Computed values

1. Ca$_{2}$NiAl$_{3}$O$_{8}$ [P2$_{1}$, no. 4]: PBE+U net magnetization 0.2 μB per atom